{"compound": "Mn at the Σ5 (001) twist grain boundary in fcc Cu", "system": "1.56 solute atoms per nm²", "method": "GGA-PBEsol", "remark": "the same calculation in r2SCAN missed its lab check", "minimum segregation energy over all sites, relative to the most stable bulk Cu site (negative if bound) [eV]": -0.14}